Computed values

F-43m ZnTe(100) on Fd-3m Ge(100) by r2SCAN+rVV10 => interface separation energy 0.931 J m-2, minimum interfacial distance 2.38 Å, interface dipole potential -0.323 eV
I41/amd Mg2NF(001)/Pa-3 ZnSe2(100) by r2SCAN+rVV10 => interface separation energy 0.512 J m-2, minimum interfacial distance 2.03 Å, interface dipole potential -1.28 eV
Pnma Rb2ZnCl4(001) on Fm-3m NaF(100) by r2SCAN+rVV10 => interface separation energy 0.216 J m-2, minimum interfacial distance 2.89 Å, interface dipole potential 0.868 eV
Pbam PbZrO3(001)/F-43m ScNiSb(100) by r2SCAN+rVV10 => interface separation energy 1.84 J m-2, minimum interfacial distance 1.86 Å, interface dipole potential -1.47 eV
Fm-3m Pd(111) on I41/amd ThSiO4(100) by r2SCAN+rVV10 (remark: this method failed a lab check: work of separation) => interface separation energy 1.23 J m-2
Fm-3m Rb2TeCl6(110)/F-43m InP(110) by r2SCAN+rVV10 => interface separation energy 0.581 J m-2, minimum interfacial distance 2.46 Å, interface dipole potential -0.523 eV
Co(0001) on Ti-ended Ti2SC(0001) (211 MAX structure) by r2SCAN+rVV10 => work of interfacial separation per unit area 4.61 J m-2, interfacial work of adhesion (bounded above by 2γ of the metal) 4.61 J m-2, contact angle 36.1 deg, interface distance d_int 2.23 Å
Fm-3m ThO2(111)/F-43m AlP(111)B, lattice match 3 by r2SCAN+rVV10 => interface separation energy 1.31 J m-2, minimum interfacial distance 1.72 Å, interface dipole potential -0.470 eV
P42/mnm Ti2N(110) on Im-3m W(110) by r2SCAN+rVV10 => interface separation energy 4.22 J m-2, minimum interfacial distance 2.44 Å, work function difference (Ti2N minus W) -1.59 eV
F-43m BeS(111)A on C2/c Y2SiO5(10-1), fit 2 by r2SCAN+rVV10 => interface separation energy 1.38 J m-2, minimum interfacial distance 1.60 Å, interface dipole potential 0.163 eV
P42/mnm ZnF2(100)/Pm-3m SrTiO3(110) by r2SCAN+rVV10 => interface separation energy 1.82 J m-2, minimum interfacial distance 1.92 Å, interface dipole potential 1.18 eV
Fm-3m TaC(100)/Fm-3m BaO(100) by r2SCAN+rVV10 (remark: this method failed a lab check: work of separation) => interface separation energy 0.855 J m-2
R-3 CaSnO3(10-14)/Fm-3m CaS(100), lattice match 2 by r2SCAN+rVV10 => interface separation energy 0.827 J m-2, minimum interfacial distance 2.14 Å, interface dipole potential 0.426 eV
Pm-3m ThTe(110) on R-3m Bi4Se3(0001) by r2SCAN+rVV10 => interface separation energy 1.50 J m-2, minimum interfacial distance 2.86 Å, work function difference (ThTe minus Bi4Se3) -2.37 eV
Fm-3m HfN(100)/P63/mmc Ti(10-10) by r2SCAN+rVV10 => interface separation energy 3.54 J m-2, minimum interfacial distance 2.17 Å, work function difference (HfN minus Ti) -1.76 eV
P63/mmc BN(0001)/P42/mnm MnO2(101) by r2SCAN+rVV10 => interface separation energy 0.385 J m-2, minimum interfacial distance 2.81 Å, interface dipole potential -0.343 eV
P212121 KAs(001) on P42/mnm SnO2(110) by r2SCAN+rVV10 => interface separation energy 0.950 J m-2, minimum interfacial distance 2.65 Å, interface dipole potential -3.51 eV
I41md NbAs(103)/C2/m TiO(001) by r2SCAN+rVV10 => interface separation energy 2.14 J m-2, minimum interfacial distance 2.31 Å, work function difference (NbAs minus TiO) 2.04 eV
P21/m ZrTe3(001)/R-3m RbPrSe2(10-14) by r2SCAN+rVV10 (remark: this method failed a lab check: work of separation) => interface separation energy 0.362 J m-2
P21/c Ag2SiS3(10-1)/P63mc ZnO(0001)A by r2SCAN+rVV10 => interface separation energy 1.09 J m-2, minimum interfacial distance 1.61 Å, interface dipole potential 0.824 eV
Fm-3m Th(111) on R-3m RbPrSe2(10-14) by r2SCAN+rVV10 (remark: this method failed a lab check: work of separation) => interface separation energy 0.833 J m-2
Im-3m Li(100)/Fm-3m HfN(100) by r2SCAN+rVV10 => interface separation energy 1.62 J m-2, minimum interfacial distance 1.98 Å, work function difference (Li minus HfN) 0.827 eV
Im-3m Ta(110)/R-3m RbLaS2(0001) by r2SCAN+rVV10 (remark: this method failed a lab check: work of separation) => interface separation energy 0.274 J m-2
R-3m Y2C(0001)/I4/mmm NbPd3(112), lattice match 3 by r2SCAN+rVV10 => interface separation energy 3.28 J m-2, minimum interfacial distance 2.76 Å, work function difference (Y2C minus NbPd3) -0.937 eV
R-3m RbTmS2(0001)/Pm-3m BaSnO3(100), lattice match 2 by r2SCAN+rVV10 => interface separation energy 0.611 J m-2, minimum interfacial distance 2.91 Å, interface dipole potential -2.59 eV
F-43m GaP(111)B on F-43m GaAs(111)A, fit 3 by r2SCAN+rVV10 => interface separation energy 2.66 J m-2, minimum interfacial distance 2.36 Å, interface dipole potential 0.533 eV
Fm-3m YH2(111)/Fm-3m TaN(100) by r2SCAN+rVV10 => interface separation energy 2.18 J m-2, minimum interfacial distance 1.90 Å, work function difference (YH2 minus TaN) -0.139 eV
P42/mnm SnO2(101) on C2/m Ga2O3(100) by r2SCAN+rVV10 => interface separation energy 1.26 J m-2, minimum interfacial distance 1.89 Å, interface dipole potential 0.826 eV
I-42d CuGaS2(110)/Fd-3m MgSc2S4(110) by r2SCAN+rVV10 => interface separation energy 0.676 J m-2, minimum interfacial distance 2.24 Å, interface dipole potential 0.391 eV
Pm-3m YPt3(100)/Fm-3m Ni(110), lattice match 3 by r2SCAN+rVV10 => interface separation energy 4.06 J m-2, minimum interfacial distance 2.41 Å, work function difference (YPt3 minus Ni) 0.874 eV
Fm-3m LaTe(100)/Pnma Pd3B(001) by r2SCAN+rVV10 => interface separation energy 2.11 J m-2, minimum interfacial distance 2.64 Å, work function difference (LaTe minus Pd3B) -2.16 eV
P4/nmm CaHBr(001) on C2/c Bi2Ti4O11(100) by r2SCAN+rVV10 => interface separation energy 0.134 J m-2, minimum interfacial distance 3.40 Å, interface dipole potential -0.191 eV